r²SCAN on r²SCAN+rVV10 geometries predicts that a Si atom (in C3H9Si; bonded to 3 C, and to O of the surface) of reacted SiMe3Cl (split into C3H9Si (on O) and Cl (on Y)) on hydroxylated (111) surface of bixbyite-type Y<sub>2</sub>O<sub>3</sub> with a bridging OH coverage of 3.1 nm⁻² (at a coverage of 0.52/nm²) (remark: other products may be lower) has a ground-state q<sub>Bader</sub>(Si) of 2.91 e, a net Bader charge of the core-ionized silicon atom, core-hole charge included of 2.25 e and a ΔN<sub>Bader</sub> of the adsorbate (core-hole state minus ground state, overestimates charge transfer) of 0.26.

r²SCAN on r²SCAN+rVV10 geometries predicts that a surface Si atom (bonded to 3 C, and to S of the adsorbate; 0.1 Å below the adsorbate-free surface's top heavy atom) beside intact adsorbed EtSH on clean 4H-SiC (11-20) (at a coverage of 0.93/nm²) (remark: at best metastable, as a reacted form is lower) has a ground-state q<sub>Bader</sub>(Si) of 2.70 e and a net Bader charge of the core-ionized silicon atom, core-hole charge included of 1.77 e.

r²SCAN on r²SCAN+rVV10 geometries predicts that a surface Si atom (bonded to Si and 4 Ti, and to B of the adsorbate; 0.2 Å below the adsorbate-free surface's top heavy atom) beside intact adsorbed BMe3 on bare C54-TiSi2(001) (coverage 0.64 per nm²) (remark: the thin slab distorts; the surface is metastable, as it has a lower form; a bond of the surface opens) has a ground-state q<sub>Bader</sub>(Si) of -0.52 e and a net Bader charge of the core-ionized silicon atom, core-hole charge included of -1.20 e.

r²SCAN on r²SCAN+rVV10 geometries predicts that a Si atom (bonded to 3 O and C, and to N of the surface) of intact adsorbed Si(nPr)(OMe)3 on pristine TiN(100) (at a coverage of 0.56/nm²) has a ground-state q<sub>Bader</sub>(Si) of 3.05 e.

r²SCAN on r²SCAN+rVV10 geometries predicts that a surface Si atom (bonded to 3 N, and to F of the adsorbate; 0.2 Å below the adsorbate-free surface's top heavy atom; one of 2 alike) beside reacted F2 (split into 2 × F (on Si)) on bare (0001) face of beta-Si<sub>3</sub>N<sub>4</sub> (at a coverage of 0.67/nm²) (remark: the surface is metastable, as it has a lower form; other products may be lower) has a ground-state q<sub>Bader</sub>(Si) of 3.13 e, a net Bader charge of the core-ionized silicon atom, core-hole charge included of 3.16 e and a max–min spread in initial-state Si 2p3/2 chemical shifts among like atoms of 0.17 eV.

r²SCAN on r²SCAN+rVV10 geometries predicts that a Si atom (in Cl2Si; bonded to 2 Cl, and to 2 O of the surface) of reacted SiCl4 (split into Cl2Si (on O) and 2 × Cl (on Ga)) on bare (010) face of beta-Ga<sub>2</sub>O<sub>3</sub> (at a coverage of 0.73/nm²) (remark: the surface is metastable, as it has a lower form; other products may be lower) has a ground-state q<sub>Bader</sub>(Si) of 3.06 e, a net Bader charge of the core-ionized silicon atom, core-hole charge included of 2.88 e and a ΔN<sub>Bader</sub> of the adsorbate (core-hole state minus ground state, overestimates charge transfer) of 0.48.

r²SCAN on r²SCAN+rVV10 geometries predicts that a Si atom (bonded to 3 H and N, and to 2 Ni of the surface) of intact adsorbed SiH3(NMe2) on pristine (010) facet of Pnma NiSi (smallest lattice constant b) (at a coverage of 0.89/nm²) (remark: the thin slab distorts; the surface is metastable, as it has a lower form) has a ground-state q<sub>Bader</sub>(Si) of 2.21 e, a net Bader charge of the core-ionized silicon atom, core-hole charge included of 1.13 e and a ΔN<sub>Bader</sub> of the adsorbate (core-hole state minus ground state, overestimates charge transfer) of 1.04.

r²SCAN on r²SCAN+rVV10 geometries predicts that a Si atom (in H2ISi; bonded to 2 H and I, and to P of the surface) of reacted SiH2I2 (split into H2ISi (on In and P) and I (on In)) on pristine InP(110) (at a coverage of 0.68/nm²) (remark: other products may be lower) has a ground-state q<sub>Bader</sub>(Si) of 2.31 e, a net Bader charge of the core-ionized silicon atom, core-hole charge included of 0.88 e and a ΔN<sub>Bader</sub> of the adsorbate (core-hole state minus ground state, overestimates charge transfer) of 1.07.

r²SCAN on r²SCAN+rVV10 geometries predicts that a Si atom (bonded to O and 3 C) of intact adsorbed SiMe3(OH) on hydroxylated monoclinic HfO<sub>2</sub>(-111) surface (2.3 terminal OH/nm², 2.3 bridging OH/nm²) (at a coverage of 0.76/nm²) has a ground-state q<sub>Bader</sub>(Si) of 2.90 e, a net Bader charge of the core-ionized silicon atom, core-hole charge included of 2.20 e and a ΔN<sub>Bader</sub> of the adsorbate (core-hole state minus ground state, overestimates charge transfer) of 0.11.